Computed values

| crystal | symmetry | system | method | remark | result |
|---|---|---|---|---|---|
| RaCoO6At | P312 | - | PET-MAD-S 1.6 (machine-learned potential) | - | arithmetic mean of the Voigt and Reuss shear moduli 38.95 GPa; modulus of elasticity (Hill average) 101.5 GPa; C11 179.2 GPa; C12 95.43 GPa; C13 49.05 GPa; C33 93.72 GPa |
| Ru5Rh | C2/m | V(Ru)^{0} (site 3 of 5), 36-atom supercell | r2SCAN | - | average displacement of first-nearest-neighbor atoms away from the defect site -0.017 Å; largest host-atom relaxation distance 0.052 Å |
| YRuO3 | Pnma | (100) surface, 8.7 Å film | HSE06 | - | ionization potential (IP) 5.11 eV |
| ScRuGa5 | P4/mmm | Lu(Sc), 1 out of 4 | HSE06 | - | density of states within about 0.4 eV of the Fermi energy 0.300 states/eV per atom |
| titanium(II) telluride | P4/nmm | Ti(Te)^{0}, 32-atom supercell, Ti-rich conditions | BEEF-vdW | doubtful: it includes the strain energy of another functional's geometry | ΔEf 1.07 eV |
| AgCu5Zn4 | P4/mmm | - | PET-OMAD-S (machine-learned potential) | - | ΔHf -0.07 eV/atom |
| RhAl2 | P-62m | Pd(Rh) (site 1 of 2), 11.1% Pd-doped | r2SCAN+SOC | - | density of states within about 0.4 eV of the Fermi energy 0.268 states/eV per atom |
| SC16 gallium(III) arsenide | - | Mg(Ga), 1 out of 16 | HSE06 | - | calculated energy of the lowest unoccupied state relative to the highest occupied state 0.000 eV |
| Li2CaBr4 | C2/m | - | HSE06 | - | calculated Eg^dir 5.927 eV; hole effective mass (harmonic mean over directions) 1.153 mₑ |
| SrNi2Si(100) | Pmmn | 4.0 Å thick film | PBEsol | - | workfunction 3.45 eV |
| Cd2GeAs4 | Pnma | Pb(Ge), 1 out of 4 | TASK | - | calculated maximum gap around the Fermi energy 0.595 eV; calculated energy of the lowest unoccupied state relative to the highest occupied state 0.595 eV |
| Pd6TeS | Amm2 | - | r2SCAN | doubtful: it relaxed to a cell whose proportions differ from the given one's by over 8% | density of states within about 0.4 eV of the Fermi energy 0.504 states/eV per atom |
| ZrNbTe4 | P-3m1 | H(i)^{0}, 24 atoms per supercell, pure elements as reference | HSE06+D3(BJ) | doubtful: it includes the strain energy of another functional's geometry | ΔEf -0.32 eV |
| BaSrPt2Sn6 | Amm2 | - | r2SCAN | - | volume 26.7 Å³ per atom |
| V2Ru3Ir3 | Pm | Vac(Ir)^{0} (site 2 of 3), 32 atoms per supercell, pure elements as reference | HSE06 | doubtful: it includes the strain energy of another functional's geometry | ΔEf 3.61 eV |
| CoPt6Ni5 | P4/mmm | neutral Co vacancy, 48-atom cell, from the pure elements | MACE-MPA-0 (machine-learned potential) | - | ΔEf 1.08 eV |
| Hf4CrN5 | R-3m | neutral N vacancy (site 1 of 3), 40-atom cell, from the pure elements | r2SCAN | - | ΔEf 3.20 eV |
| germylpotassium | P2_1/m | Sb(Ge), 1 out of 6 | HSE06 | - | ΔE_sub 1.72 eV |
| RbAuS2 | P4/mbm | (101) surface, 14.5 Å film | mTASK | - | ionization potential (IP) 4.19 eV |
| Pd5Zn6 | C2/m | - | PET-OMat-S (machine-learned potential) | - | ΔHf -0.50 eV/atom |
| ordered GaTe0.5Se0.5 | C2/m | 2D form, 3 monolayers | r2SCAN+rVV10 | - | energy of cleavage 0.24 J m⁻² |
| TiHfCN | P4/mmm | - | r2SCAN+rVV10 | doubtful: it includes the strain energy of another functional's geometry | ΔHf -1.62 eV/atom |
| NbNi3 | - | (0001) film, about 13 Å thick | vdW-DF | - | density of states within about 0.2 eV of the Fermi energy 0.510 states/eV per atom |
| β-tungsten diphosphide | - | Co(W), 1 out of 12 | HSE06 | doubtful: it includes the strain energy of another functional's geometry | ΔE_sub 1.74 eV |